First-principles data

Crystal; Symmetry; Case; Functional; Remark; Result
calcium bismuth phosphide (Ca3BiP); No. 62; -; HSE06; -; "optical dielectric constant 8.45; refractive index (RI) 2.91; n_max − n_min 0.067; below-gap reflectance 0.238; high-frequency polarizability α_∞ 26.4 Å³ per formula unit"
indium aluminum tin fluoride (InAlSnF6); No. 8; -; r2SCAN and r2SCAN+rVV10; signs depend on the cell's orientation; "r62^ion -6.44 pm/V; r13^ion 4.86 pm/V; r11^ion -3.21 pm/V; r42^ion -3.85 pm/V; r23^ion -2.15 pm/V; r33^ion 1.07 pm/V"
Ba4SnS5; I4; -; HSE06; -; "optical dielectric constant 5.13; refractive index (RI) 2.27; n_max − n_min 0.052; below-gap reflectance 0.150; high-frequency polarizability α_∞ 43.3 Å³ per formula unit"
barium tantalum oxide (Ba2Ta2O7); No. 12; -; r2SCAN; -; "band center of the strongest IR absorption 725 cm^-1; IR intensity of the most intense mode 2339 km/mol; sum of IR intensities 7962 km/mol; wavenumber of the highest-lying longitudinal polar phonon 939 cm^-1"
nickel scandium gallium oxide (NiScGaO4); No. 74; -; r2SCAN+U; -; "phonon cutoff frequency 723 cm^-1; arithmetic mean of the phonon frequencies 371 cm^-1; Debye temp. (from avg. phonon frequency) 712 K; largest phonon band gap 0 cm^-1; zero-point vibrational energy 69.0 meV/atom; constant-volume specific heat capacity at 298 K 0.556 J/g·K"
Mg2HgZnS4; I-42m; electrons; r2SCAN + spin-orbit coupling; -; "(PF/τ)_max (300 K) 1.9 ×10¹⁰ W/(m K² s); (PF/τ)_max (600 K) 5.2 ×10¹⁰ W/(m K² s); (PF/τ)_max (900 K) 9.3 ×10¹⁰ W/(m K² s)"
Y2AgIn intermetallic; No. 225; -; r2SCAN; -; highest phonon energy ħω_max 21 meV
barium zinc fluoride (Ba4Zn3F14); No. 189; -; r2SCAN; -; "maximum thickness-shear-mode (TSM) coupling coefficient k² 3.4 %; maximum effective transverse piezoelectric coefficient e_31,f 0.47 C/m2; maximum piezoelectric energy-harvesting figure of merit (FOM) 2.1 GPa"